Calculated properties

When zinc germanium diarsenide (R3m) (+3.6% shear strain between [1-100] and [0001]) is calculated with r2SCAN, the strain energy is 2.994 meV atom⁻¹ and the shear component of the stress tensor is 1.138 GPa.
When zirconium oxide (P4_2/nmc) (+2% uniaxial strain along [100]) is calculated with rigid-ion Morse (force field) (remark: doubtful: this method may have relaxed the cell to another structure than the given one), the strain energy is 4.521 meV atom⁻¹ and the σ_uniaxial (tensile > 0) is 6.472 GPa.
We ran MACE-MPA-0 (machine-learned potential) on ordered Sc0.6In0.4N (I4/mmm) (+1.5% biaxial strain in the (110) plane, other dimensions held) and found that its strain energy is 6.330 meV atom⁻¹ and its mean in-plane stress (negative in compression) is 5.336 GPa.
When Zr2Fe3Ge (P6_3/mmc) (+3% uniaxial strain along [0001], other dimensions held) is calculated with SevenNet-0 (machine-learned potential), the strain energy is 8.921 meV atom⁻¹ and the σ_uniaxial (tensile > 0) is 6.196 GPa.
We ran RPBE on ordered Mg0.75Zn0.25O (Pm-3m) (+2.4% uniaxial strain along [111], other dimensions held) and found that its strain energy is 5.251 meV atom⁻¹ and its σ_uniaxial (tensile > 0) is 7.120 GPa.
When Ga5AlN6 (Cm) (+1.6% biaxial strain in the (001) plane) is calculated with PBEsol, the strain energy is 6.071 meV atom⁻¹ and the mean in-plane stress (negative in compression) is 5.433 GPa.
We ran PBEsol on ordered In0.4Ga0.6N (R3m) (-1.2% biaxial strain in the (0001) plane) and found that its strain energy is 4.103 meV atom⁻¹ and its mean in-plane stress (negative in compression) is -4.122 GPa.
When a two-dimensional structure of Bi3SbS3Te3 (-1% biaxial strain in its plane) is calculated with MACE-MPA-0 (machine-learned potential), the strain energy is 1.334 meV atom⁻¹ and the avg. in-plane σ2D (tension > 0) is -0.709 N/m.
We ran PET-OMat-S (machine-learned potential) on bcc elemental iron (Im-3m) (-1.2% uniaxial strain along [001]) and found that its strain energy is 0.871 meV atom⁻¹ and its σ_uniaxial (tensile > 0) is -2.031 GPa.
When Ti2NbN3 (I4/mmm) (-1.2% biaxial strain in the (001) plane) is calculated with PET-MAD-S 1.6 (machine-learned potential), the strain energy is 5.937 meV atom⁻¹ and the mean in-plane stress (negative in compression) is -8.204 GPa.
When cuprite dicopper oxide (+1.5% uniaxial strain along [111]) is calculated with PBE, the strain energy is -0.119 meV atom⁻¹ and the σ_uniaxial (tensile > 0) is -0.096 GPa.
When Sn6SiO8 (P6_3mc) (-2.4% biaxial strain in the (0001) plane) is calculated with SevenNet-l3i5 (machine-learned potential), the strain energy is 5.094 meV atom⁻¹ and the mean in-plane stress (negative in compression) is -1.888 GPa.
When TaNb2C3 (Immm) (-0.75% uniaxial strain along [001]) is calculated with PET-OMat-S (machine-learned potential), the strain energy is 0.745 meV atom⁻¹ and the σ_uniaxial (tensile > 0) is -2.839 GPa.
We ran MACE-MPA-0 (machine-learned potential) on Mn6RuPd (P-6m2) (-0.75% biaxial strain in the (0001) plane) and found that its strain energy is 1.025 meV atom⁻¹ and its mean in-plane stress (negative in compression) is -1.776 GPa.
We ran GFN1-xTB (tight binding) on Ti8C5 (R-3m) (+0.75% uniaxial strain along [0001]) and found that its strain energy is 0.559 meV atom⁻¹ and its σ_uniaxial (tensile > 0) is 1.858 GPa.
When ordered Sc0.8Al0.2N (Immm) (+2.4% biaxial strain in the (010) plane) is calculated with PBEsol, the strain energy is 16.16 meV atom⁻¹ and the mean in-plane stress (negative in compression) is 9.814 GPa.
We ran revPBE on MgCdSiGeO6 (R3) (+1.5% biaxial strain in the (0001) plane) (remark: doubtful: it includes the strain energy of another functional's geometry) and found that its strain energy is 1.113 meV atom⁻¹.
When Hf2Ta3C5 (C2/m) (-3% uniaxial strain along [010]) is calculated with PET-MAD-S 1.6 (machine-learned potential), the strain energy is 20.69 meV atom⁻¹ and the σ_uniaxial (tensile > 0) is -19.85 GPa.
When Ba4PdO6 (R-3c) (+1.6% biaxial strain in the (10-10) plane) is calculated with MACE-MPA-0 (machine-learned potential), the strain energy is 3.453 meV atom⁻¹ and the mean in-plane stress (negative in compression) is 1.830 GPa.
When indium mononitride (-3% biaxial strain in the (10-10) plane) is calculated with PBE, the strain energy is 19.32 meV atom⁻¹ and the mean in-plane stress (negative in compression) is -6.377 GPa.
We ran Tersoff (force field) on ordered Ge0.875Si0.125 (C2/m) (+1% biaxial strain in the (001) plane) and found that its strain energy is 2.462 meV atom⁻¹ and its mean in-plane stress (negative in compression) is 1.739 GPa.
When In6As5N (P31m) (+2.4% biaxial strain in the (0001) plane, other dimensions held) is calculated with PBEsol, the strain energy is 12.68 meV atom⁻¹ and the mean in-plane stress (negative in compression) is 3.228 GPa.
We ran SevenNet-0 (machine-learned potential) on In2GaAlO6 (Cm) (+2% biaxial strain in the (001) plane, other dimensions held) and found that its strain energy is 8.120 meV atom⁻¹ and its mean in-plane stress (negative in compression) is 5.055 GPa.
We ran PET-OMAD-S+D3(BJ) (machine-learned potential) on GeSc2SeTe3 (Imm2) (-3% uniaxial strain along [010]) and found that its strain energy is 12.37 meV atom⁻¹ and its σ_uniaxial (tensile > 0) is -5.492 GPa.